First-principles data

DFT-r2SCAN run on Rb₄ZrTiAs₄ (I222), lattice parameters set to Rb₄ZrTiSb₄ values finished: bulk modulus K = 5 GPa
DFT-PBEsol run on Sr₂MgAl₃ (Cm) finished: bulk modulus K = 41 GPa
DFT-PBEsol run on Zr₂Au₂C (R3̄m), lattice parameters set to Ti₂Au₂C values finished: bulk modulus K = 288 GPa
PET-OMat-S (machine-learned potential) run on MgMn7S4Se4 (P3m1) (remark: not the ground state) finished: bulk modulus K = 51 GPa
DFT-PBEsol run on Ti₃Si₅Ge (C2) finished: bulk modulus K = 150 GPa
PET-OMat-S (machine-learned potential) run on ZrTiZnGa (I-4m2) finished: bulk modulus K = 105 GPa
DFT-PBEsol run on CaRh₃Ge₂ (P6/mmm) finished: bulk modulus K = 155 GPa
MACE-MPA-0 (machine-learned potential) run on In4PAs2Sb (P-4m2) finished: bulk modulus K = 52 GPa
DFT-r2SCAN run on Bi₂CN₂O₂ (P3̄m1) finished: bulk modulus K = 106 GPa
PET-OMat-S (machine-learned potential) run on KVS2 (R3m) finished: bulk modulus K = 56 GPa
PET-OMat-S+D3(BJ) (machine-learned potential) run on Ge2Sn3S6Se4 (P3m1) finished: bulk modulus K = 40 GPa
rVV10 run on MnGeF₄ (R3̄m) finished: bulk modulus K = 98 GPa
DFT-HSE06 run on CrAg₃ (I4/mmm) finished: bulk modulus K = 83 GPa
MACE-MPA-0 (machine-learned potential) run on PdAu8 (I4/mmm) finished: bulk modulus K = 139 GPa
DFT-r2SCAN run on SrAuP (P6₃/mmc) finished: bulk modulus K = 71 GPa
PET-OMAD-S (machine-learned potential) run on BaYAgTe₃ (Cmcm) finished: bulk modulus K = 36 GPa
HSE12s run on Au2ZnGa3 (Pn-3m) finished: bulk modulus K = 88 GPa
MACE-MPA-0 (machine-learned potential) run on Ru7Cu (Fm-3m) finished: bulk modulus K = 287 GPa
DFT-PBEsol run on Zn2SeTe (R3m) finished: bulk modulus K = 56 GPa
SevenNet-l3i5 (machine-learned potential) run on TaSiP (P4/nmm) finished: bulk modulus K = 213 GPa
DFT-PBEsol run on Ti₂WC₂ (P4/mbm) finished: bulk modulus K = 291 GPa
MACE-MPA-0 (machine-learned potential) run on V₃CrC₄ (P4/mmm) finished: bulk modulus K = 333 GPa
DFT-PBEsol run on SrMnWO6 (P312) finished: bulk modulus K = 107 GPa
MACE-MPA-0+D3(BJ) (machine-learned potential) run on AlAu₃O₆ (P1̄) finished: bulk modulus K = 117 GPa
DFT-PBEsol run on YGeTaO₆ (P4₂nm) finished: bulk modulus K = 203 GPa
MEAM (force field) run on dhcp Pd (P63/mmc) (remark: doubtful: the differences between the cells may be largely numerical noise or rounding) finished: bulk modulus K = 196 GPa [experimental value: Pd (fcc, Fm-3m): bulk modulus 189 GPa]
MACE-MPA-0 (machine-learned potential) run on NbWMn₂ (Pm3̄m) finished: bulk modulus K = 256 GPa
DFT-r2SCAN run on SrCaO₄ (C2) finished: bulk modulus K = 87 GPa
MACE-MPA-0 (machine-learned potential) run on Hf₄ZnC₃ (P6₃/mmc) finished: bulk modulus K = 160 GPa
DFT-r2SCAN run on AlPd₂Cu (P4/mmm) finished: bulk modulus K = 176 GPa
DFT (LDA) run on AuIn₃P₂Te₂ (P4̄m2) finished: bulk modulus K = 63 GPa
PET-OMAD-S (machine-learned potential) run on B₄P₃Bi (I4̄2m) finished: bulk modulus K = 140 GPa